First-principles data

When the aqueous cleavage of the Si-Br bond of Si(SiH3)3-Br (a cluster model of silicon after a halogen's etch) by HF2⁻ (4 further explicit waters, etchant at 1 mol/L, associative path) is calculated with LC-ωPBE-D3(BJ)/SMD//B3LYP-D4 (remark: this method missed its lab check; no saddle was found, so a constrained structure stands in for it), the free energy of the second transition state (Si–Br bond breaking) relative to the isolated reactants at 25 °C is -10.3 kJ mol⁻¹. We ran r²SCAN-D4/SMD//B3LYP-D4 on the bond-cleaving attack of HF, accompanied by HCl, on the Si–N bond of the Si3N4 cluster model Si(OH)F2-NHSiH3 in water (1 M pre-complexed etchant, +3 explicit H2O, associative route) (remark: this method missed its lab check; no saddle was found, so a constrained structure stands in for it) and found that its free energy of the second transition state (Si–N bond breaking) relative to the isolated reactants at 25 °C is -8.0 kJ mol⁻¹. We ran r²SCAN-D4/SMD//B3LYP-D4 on the splitting of ScF2(H2O)-OSc(OH)2(H2O) (Sc2O3 model cluster) at the Sc–O bond by H2O2 (its O–O bond remaining unbroken) under aqueous conditions (3 extra explicit H2O, [etchant] = 1 M, incoming ligand coordinates to the metal first) (remark: this method missed its lab check; in ωB97M-V/SMD it lies below a neighboring minimum, so is no barrier from that side; includes the metal's uptake of water; the metal may hold too few waters; forms with a further bridge, which can be much lower, were left out) and found that its Gibbs free energy change from the isolated reactants to the second transition state (hydrogen transfer) at 25 °C is -95.5 kJ mol⁻¹ and its ΔG‡ for H transfer via TS3 measured from the separated reactants at 25 °C is -109.8 kJ mol⁻¹. When aqueous Si-Br bond hydrolysis in the halogen-etched Si model cluster Si(SiH3)3-Br (1 additional explicit water molecule(s), neat water, associative pathway) is calculated with ωB97M-V/SMD//B3LYP-D4 (remark: this method missed its lab check; no saddle was found, so a constrained structure stands in for it), the ΔG(separated reactants → TS2) for Si–Br bond cleavage with transfer of hydrogen at 25 °C is 65.8 kJ mol⁻¹.